DFT results

Q: What does DFT (r2SCAN) give for Si4O7 (C2/c)?
A: The incompressibility is 119 GPa.

Task: estimate the DFT (r2SCAN) result for NbIr3PdAl (C2/m).
Answer: incompressibility 263 GPa

Q: What does DFT (r2SCAN) give for AlNiSi (F-43m, no. 216)?
A: The incompressibility is 154 GPa.

Q: What does DFT (r2SCAN) give for MgNi2Au13CdIn (P3)?
A: The incompressibility is 139 GPa.

Q: What does r²SCAN+rVV10 give for K2CuAlP2 (P-4m2)?
A: The incompressibility is 37 GPa.

Task: estimate the r²SCAN+rVV10 result for alpha-AgSbS2 (C2/c).
Answer: incompressibility 32 GPa

Q: What does r²SCAN+U give for WIrCrO6 (P42nm, no. 102)?
A: The incompressibility is 245 GPa.

Q: What does DFT (r2SCAN) give for In5Pd5Ni10N3 (P4/mmm, no. 123)?
A: The incompressibility is 178 GPa.

Task: estimate the DFT (r2SCAN) result for CuNiSb2 (Pmma, no. 51).
Answer: incompressibility 104 GPa

Task: estimate the DFT (r2SCAN) result for Si5O25As6 (P-31c, no. 163).
Answer: incompressibility 81 GPa

Q: What does DFT (r2SCAN) give for Sr6Mn2TiGe3O18 (Cmmm)?
A: The incompressibility is 192 GPa.

Q: What does DFT (r2SCAN) give for ZrMgAs2 (I41/amd, no. 141)?
A: The incompressibility is 88 GPa.

Q: What does DFT-PBEsol give for Al2Pt2Co (I4/mmm, no. 139)?
A: The incompressibility is 210 GPa.

Q: What does DFT (r2SCAN) give for CdP2H (P21/c, no. 14)?
A: The incompressibility is 38 GPa.

Task: estimate the r²SCAN+rVV10 result for Cu11Mg2BeInSn5Te20 (I-4).
Answer: incompressibility 53 GPa

Q: What does DFT (r2SCAN) give for Ta2VRe3 (P63/mmc)?
A: The incompressibility is 290 GPa.

Q: What does DFT (r2SCAN) give for Cu2HfSi2 (I4/mmm, no. 139)?
A: The incompressibility is 160 GPa.

Q: What does DFT (r2SCAN) give for TaHf2LaC2N2 (R-3m, no. 166)?
A: The incompressibility is 238 GPa.

Task: estimate the DFT (r2SCAN) result for Pt3SrO6 (Immm, no. 71).
Answer: incompressibility 189 GPa

Task: estimate the r²SCAN+rVV10 result for Li2InBS3 (Pnma).
Answer: incompressibility 35 GPa

Q: What does DFT (r2SCAN) give for iridium diselenide (P-3m1, no. 164)?
A: The incompressibility is 62 GPa.

Task: estimate the DFT (r2SCAN) result for cubic Laves phase Al2Ca.
Answer: incompressibility 61 GPa
In the lab, it shows a bulk modulus of 47 GPa.

Q: What does DFT (r2SCAN) give for CaTh4As6O24 (P1, no. 1)?
A: The incompressibility is 57 GPa.

Q: What does DFT (r2SCAN) give for Rh7Ag24GdF48 (P-1, no. 2)?
A: The incompressibility is 58 GPa.

Q: What does r²SCAN+rVV10 give for W4BaN6 (Pmm2, no. 25)?
A: The incompressibility is 227 GPa.

Q: What does DFT (r2SCAN) give for Zr3Th2Sc5C3N7 (Cm, no. 8)?
A: The incompressibility is 175 GPa.

Q: What does DFT (r2SCAN) give for NiCu3Al4 (Im-3m)?
A: The incompressibility is 149 GPa.

Q: What does DFT (r2SCAN) give for AlFeMn2 (Imm2, no. 44)?
A: The incompressibility is 105 GPa.

Task: estimate the r²SCAN+rVV10 result for K2Na4O6 (Pbca, no. 61).
Answer: incompressibility 49 GPa

Task: estimate the DFT (r2SCAN) result for Sc2As (I4/mmm, no. 139).
Answer: incompressibility 86 GPa

Q: What does r²SCAN+rVV10 give for LaHfTaO6 (Pna21)?
A: The incompressibility is 176 GPa.

Q: What does r²SCAN+rVV10 give for La3NBr3 (I4132, no. 214)?
A: The incompressibility is 55 GPa.